Calculated properties

According to HSE06, Al1 As1 Ga2 Te3 [#9] has a calculated band gap of 1.36 eV. According to r²SCAN, the (130) face of Ga1 Hf3 N1 [#63] has a work function of 3.98 eV. According to r²SCAN, MnGaAl [Amm2] has a mean energy of a set of vacancies of 1.80 eV. At the HSE06 level, byströmite (magnesium antimonate) shows a complexity factor of the electrons in HSE06 of 1, an electron mass in HSE06, in the lightest direction of 0.29 mₑ, an electron mass in HSE06, in the heaviest direction of 0.34 mₑ, a least vertical distance from the electrons' band to the next, near its edge, in HSE06 of 2.11 eV, an assured complexity factor of the electrons in HSE06 of 1 and an assured density-of-states mass of the electrons in HSE06 of 0.32 mₑ. At the r2SCAN+rVV10 level, Bi1 Pd2 Rh1 [#51] shows a shear modulus of 40 GPa and a Young's modulus of 111 GPa. According to r²SCAN, β-NaFeO2-type zinc germanium nitride has an electrons' distance to the next band at their edge of 2.53 eV, a holes' least distance to the next band, among the states near their edge of 0.00 eV, a hole mass in the lightest direction of 0.77 mₑ, a hole mass in the heaviest direction of 2.41 mₑ, a distance from the holes' edge to the other spin's of 0.00 eV and a holes' distance to the next band at their edge of 0.06 eV. At the r²SCAN level, SrCu2Zn9 [I41/amd] shows a mean energy of a set of vacancies of 1.19 eV. At the HSE06 level, B7 Be1 Fe8 Li16 O32 [#5] (remark: the magnetic order is undecided) shows a net moment of 0.02 μB per atom. According to r²SCAN, Al1 N7 O2 Si5 Sr1 [#1] has a calculated band gap of 3.97 eV. At the band alignment in G0W0 (on r2SCAN's bands) level, the (110) face of chalcopyrite cadmium silicon arsenide shows an ionisation energy by G0W0 of 5.76 eV, an electron affinity by G0W0 of 4.39 eV, a margin for making hydrogen at pH 7 by G0W0 of -0.36 eV, a margin for making oxygen at pH 7 by G0W0 of 0.51 eV and a limiting margin for splitting neutral water by G0W0 at the most stable face of -0.36 eV. In experiments on CdSiAs2 (chalcopyrite, I-42d), the electron affinity is 3.85 eV. According to r2SCAN+rVV10, Mg6SeS5 [C2/m] has a density of 2.99 g/cm³, an energy above competing phases of 7 meV/atom and a cohesive energy of 4.06 eV/atom. According to r2SCAN+rVV10, Cu1 Hg1 Te2 [#122] has a shear modulus of 11 GPa and a Young's modulus of 30 GPa. At the r2SCAN+rVV10 level, the (111) face of In1 Sb2 Se1 [#123] shows a surface energy of 0.43 J/m². At the r2SCAN+rVV10 level, Br3 Hg1 La3 [#221] shows a density of 6.01 g/cm³, an energy above competing phases of -9 meV/atom, a cohesive energy of 4.08 eV/atom and a states at Fermi level of 0.16 per eV per atom. At the r²SCAN level, sodium zinc orthosilicate [#7] shows an energy of formation of -2.35 eV per atom. At the r²SCAN level, the (120) face of Ga8 Gd7 La1 O24 [#8] shows a surface energy of 1.35 J/m². According to r²SCAN, K2 O9 Si3 Ti1 [#146] has a shear modulus of 43 GPa and a Young's modulus of 101 GPa. According to HSE06 with spin-orbit coupling where it matters, averaged at 300 K, over all directions, Cd1 Hg1 O2 [#12] (carriers: both) has a mean hole mass in HSE06 of 1.23 mₑ. At the HSE06 level, Cd1 Ge2 P4 Zn1 [#82] shows an energy of formation of -0.21 eV per atom. According to the study of doping limits (r2SCAN, against HSE06's band edges), Be2 Ge1 N4 Si1 [#82] has a n-type doping limit below the conduction-band bottom of 1.28 eV and a p-type doping limit above the valence-band top of 1.38 eV. According to r2SCANh, chalcopyrite magnesium germanium arsenide has a calculated least direct gap of 1.72 eV, a density of 4.19 g/cm³ and an energy above competing phases of 5 meV/atom. According to r²SCAN, the (10-12) face of Al4 La1 Mg1 [#191] has a surface energy of 1.00 J/m². At the r²SCAN level, La7CrNb24O72 [P1] shows a volume of 14.0 Å³ per atom. At the r²SCAN level, a neutral O vacancy in Ba2Ta5O9 [P4/mmm] (O-rich) shows a defect formation energy of 6.30 eV.